First-principles data

Calculations on a sheet of ZrSn2S6 (C2/m) (1 layer) with r2SCAN+D3(BJ) yield an energy of cleavage of 0.29 J m⁻².
With PBE+D3(BJ), we obtain for a sheet of ZnGa2S4 (R-3m) (1 layer) an energy of cleavage of 0.30 J m⁻².
With PBE+D3(BJ), we obtain for a sheet of MoReS4 (Pmma) (1 layer) an energy of cleavage of 0.58 J m⁻².
With SevenNet-0+D3(BJ) (machine-learned potential), we obtain for a sheet of PtS2 (P-3m1) (1 layer) an energy of cleavage of 0.72 J m⁻².
Calculations on a sheet of PdNb2S6 (C2/m) (1 layer) with rev-vdW-DF2 yield an energy of cleavage of 0.38 J m⁻².
Calculations on a two-dimensional crystal of PbZnO$_{2}$ (P4mm) (N = 4 layers) with r2SCAN+rVV10 yield an energy of cleavage of 0.50 J m⁻².
With CHGNet 0.3.0+D3(BJ) (machine-learned potential), we obtain for a two-dimensional crystal of ordered W$_{0.5}$Mo$_{0.5}$O$_{2}$ (Cm) (N = 2 layers) an energy of cleavage of 0.53 J m⁻².
Calculations on a sheet of SnPt2S3Se3 (Cm) (2 layers) with LDA yield an energy of cleavage of 0.37 J m⁻².
Calculations on a sheet of FeNbSe4 (Cm) (5 layers) with r2SCAN+rVV10 (remark: doubtful: it includes the strain energy of another functional's geometry) yield an energy of cleavage of 0.36 J m⁻².
Calculations on a two-dimensional crystal of 3R-molybdenum(IV) selenide (1-layer) with PET-MAD-S 1.6+D3(BJ) (machine-learned potential) yield an energy of cleavage of 0.44 J m⁻².
With PET-OMat-S+D3(BJ) (machine-learned potential), we obtain for a sheet of WSeS (P-3m1) (5 layers) an energy of cleavage of 0.57 J m⁻².
With PBE+D3(BJ), we obtain for a two-dimensional crystal of NbSSe (P6$_{3}$mc) (N = 4 layers) an energy of cleavage of 0.57 J m⁻².
Calculations on a sheet of Bi4Sb2Te9 (C2/m) (2 layers) with PBE+D3(BJ) yield an energy of cleavage of 0.45 J m⁻².
Calculations on a two-dimensional crystal of SiSSe (P3m1) (N = 3 layers) with r2SCAN+D3(BJ) yield an energy of cleavage of 0.35 J m⁻².
With r2SCAN+D3(BJ), we obtain for a sheet of Sn5ZnO6 (Pm) (2 layers) an energy of cleavage of 0.45 J m⁻².
Calculations on a sheet of FeAlO2Cl2 (Pmm2) (2 layers) with rev-vdW-DF2 (remark: not the ground state; doubtful) yield an energy of cleavage of 0.24 J m⁻².